First-principles data

* clean Y₂O₃(111) slab with the bixbyite structure, reaction Y* + Hacnac(g) → Y(acnac)* + H* (on O) (acnac = 4-iminopent-2-en-2-olate) at a top Y atom (originally bonded to 5 O), in-plane supercell area: 1.94 nm2: rev-vdW-DF2//r²SCAN+rVV10 (remark: not checked against measurements; a state may be metastable) reaction energy for uptake of the ligand -2.01 eV
* ordered Hf₀.₅Zr₀.₅O₂ [P1̄], As interstitial defect (Asᵢ), alloy with an ordered atomic arrangement: r²SCAN with HSE06 band edges (remark: a lower state may be missing) E_ZPL (hole capture, initial charge -3) 4.02 eV, Franck–Condon relaxation energy on hole trapping by the -3 charge state 0.99 eV, ⟨ħω⟩ (h⁺ capture, initial q = -3) 51 meV, Huang–Rhys factor (lower bound) for hole capture in the -3 charge state 19.4, classical barrier height E_b for nonradiative h⁺ capture at q = -3 2.33 eV, luminescence band width at 300 K for capture of a hole by the defect with charge -3 0.61 eV
* Ru atom inserted into amorphous Ta₃N₅, +2 charge state, Fermi level at the middle of the gap, averaged over supercells using the most stable site in each: DD-PBE0 on r²SCAN geometries (remark: not checked against measurements; a learned potential made the glass; the glass settled further in some cells) solution energy (atomic Ru reference) -6.69 eV
* clean TiN(100) surface, S atom (bonded to H and C, and to Ti of the surface) of intact adsorbed BuSH, 0.86 nm⁻² coverage: r²SCAN ΔSCF on r²SCAN+rVV10 geometries (remark: not checked against measurements) core-level S 2p3/2 binding-energy shift (relative to S bonded to H and C in gaseous BuSH, after adding the adsorbate-free surface's work function) -1.94 eV, initial-state part of the S 2p3/2 shift (relative to S bonded to H and C in gaseous BuSH, after adding the adsorbate-free surface's work function) 1.00 eV, final-state (screening) part of the S 2p3/2 shift (relative to S bonded to H and C in gaseous BuSH, after adding the adsorbate-free surface's work function) -2.94 eV
* isolated neutral Zn–Te atom pair, lowest potential curve found, separated-atom asymptote set to zero: scalar-relativistic Hartree-Fock (remark: not checked against measurements) E_int at R = 2.2 Å 0.553 eV, E_int at R = 2.4 Å -0.169 eV
* Si(CH₃)₂(OH) adsorbed on the Mo(110) surface: rev-vdW-DF2 d_min(Si–Mo), adsorbate Si to surface Mo 2.58 Å, d_min(C–Mo), adsorbate C to surface Mo 2.69 Å, d_min(O–Mo), adsorbate O to surface Mo 2.24 Å, r_max(C–Si), adsorbate-internal bonds 1.91 Å, Si–O bond length in the adsorbate 1.77 Å
* Ta [Im-3m], in tension along [211], other stresses relaxed: DFT-r2SCAN Cauchy stress at 1% tensile strain 1.77 GPa, Cauchy stress at 2.5% tensile strain 4.52 GPa, Cauchy stress at 5% tensile strain 8.67 GPa, Cauchy stress at 7.5% tensile strain 11.7 GPa, Cauchy stress at 8.8% tensile strain 12.6 GPa, Cauchy stress at 10% tensile strain 12.9 GPa
* hydroxylated monoclinic HfO2(-111), with 2.3 terminal OH and 2.3 bridging OH per nm², O atom (in ClMoO2; bonded to Mo, and to Hf of the surface; one of 2 alike) of the adsorbed product of the step O-H* + MoO2Cl2 → O-MoO2Cl* + HCl, coverage 0.76 per nm²: r²SCAN ΔSCF on r²SCAN+rVV10 geometries (remark: its lab check passed, but had no case like this; the product may have lower forms) O 1s core-electron binding energy (CEBE) from the adsorbate-free substrate's vacuum level on a scale anchored to one measured line 535.97 eV, XPS chemical shift of O 1s from the substrate component 0.77 eV, O 1s BE shift from the substrate line (initial-state part only) 1.01 eV, final-state component of the O 1s CLS (referenced to the substrate line) -0.24 eV
* anion dissociation (ReH₃⁻ → ReH₂⁻ + H, gas phase): ωB97M-V//ωB97X-D3(BJ) (remark: not checked against measurements; the ion may have a lower form) E_diss at 0 K 2.54 eV
* Fe adatom on free-standing 1L 1H-WSe₂ with one V_W point defect, initial adsorption site, atom arriving from below: r²SCAN+rVV10 net Bader charge of Fe 0.94 e, Fe magnetic moment (Hirshfeld) 3.18 μ_B, total magnetisation 2 μ_B, d_min(Fe–Se) 2.55 Å
* polar orthorhombic (Pca21) Hf0.5Zr0.5O2 with Sm on 12.5% of the cation sites and compensating vacancies on 3.12% of the O sites, stress-free, one quasi-random Hf14Zr14Sm4O62 cell: DFT-HSE06 (remark: the polar phase is strongly distorted) average clamped static dielectric constant 27.0, static k value along the long a-axis at fixed strain 21.6, κ along b (static, fixed strain) 27.9, static dielectric tensor component ε_33 at fixed strain, with 3 along the polar axis c 31.6
* amorphous SiOCN containing 11 atomic percent hydrogen (modeled as Si₄₀O₄₀N₁₈C₁₀H₁₄), reaction Si-O + H2 → Si-H + H-O of one molecule with one Si-O bond, one representative site, d(Si–O) = 1.63 Å, ∠Si–O–Si = 160°, attacked Si bound to 3 O + 1 C, leaving O to 2 Si: rev-vdW-DF2 on r²SCAN+rVV10 geometries (remark: barely checked against measurements; the glass is a bond-switching model; probably about 0.2 eV too low, to judge by coupled cluster on molecules) transition-state energy relative to the gas-phase molecule and pristine glass 2.77 eV, E_TS − E(lowest state of the molecule beside the bond) 2.50 eV